According to diffusion Monte Carlo on cohesion (with LDA's fixed nodes), wurtzite-derived Mg2SbN3 (Cmc21) has a cohesive energy by diffusion Monte Carlo of 3.97 eV per atom.
According to diffusion Monte Carlo on cohesion (with LDA's fixed nodes), chalcopyrite MgSiP2 has a cohesive energy by diffusion Monte Carlo of 3.75 eV per atom.
According to diffusion Monte Carlo on cohesion (with LDA's fixed nodes), orthorhombic C4N4Te (P2_12_12_1, No. 19) has a cohesive energy by diffusion Monte Carlo of 5.19 eV per atom.
At the diffusion Monte Carlo on cohesion (with LDA's fixed nodes) level, orthorhombic CsS4 (Pbcm, No. 57) shows a cohesive energy by diffusion Monte Carlo of 2.929 eV per atom.
At the diffusion Monte Carlo on cohesion (with LDA's fixed nodes) level, monoclinic ZrS2Br2 (C2/m, No. 12) shows a cohesive energy by diffusion Monte Carlo of 4.309 eV per atom.
At the diffusion Monte Carlo on cohesion (with LDA's fixed nodes) level, wurtzite-derived Mg2PN3 shows a cohesive energy by diffusion Monte Carlo of 4.61 eV per atom.
At the diffusion Monte Carlo on cohesion (with LDA's fixed nodes) level, rhombohedral SiAsSe3 (R-3, No. 148) shows a cohesive energy by diffusion Monte Carlo of 3.30 eV per atom.
According to diffusion Monte Carlo on cohesion (with LDA's fixed nodes), rhombohedral Ca2PF (R-3m, No. 166) has a cohesive energy by diffusion Monte Carlo of 4.15 eV per atom.
According to diffusion Monte Carlo on cohesion (with LDA's fixed nodes), gamma-AlBaF5 (P2_1, No. 4) has a cohesive energy by diffusion Monte Carlo of 5.55 eV per atom.
At the diffusion Monte Carlo on cohesion (with LDA's fixed nodes) level, monoclinic Sr2SiO4 shows a cohesive energy by diffusion Monte Carlo of 6.05 eV per atom.
According to diffusion Monte Carlo on cohesion (with LDA's fixed nodes), tetragonal Al2SiSe (I-42d, No. 122) has a cohesive energy by diffusion Monte Carlo of 3.96 eV per atom.
According to diffusion Monte Carlo on cohesion (with LDA's fixed nodes), tetragonal SeO2 (P4_2/mbc, No. 135) has a cohesive energy by diffusion Monte Carlo of 3.30 eV per atom.
At the diffusion Monte Carlo on cohesion (with LDA's fixed nodes) level, SrB2S4 (P21/c) shows a cohesive energy by diffusion Monte Carlo of 4.75 eV per atom.
According to diffusion Monte Carlo on cohesion (with LDA's fixed nodes), trigonal Ca10P6O24Se (P-3, No. 147) has a cohesive energy by diffusion Monte Carlo of 5.79 eV per atom.
According to diffusion Monte Carlo on cohesion (with LDA's fixed nodes), SbSeI (Pnma) has a cohesive energy by diffusion Monte Carlo of 2.476 eV per atom.
According to diffusion Monte Carlo on cohesion (with LDA's fixed nodes), monoclinic CaSr5O6 (C2/m, No. 12) has a cohesive energy by diffusion Monte Carlo of 5.30 eV per atom.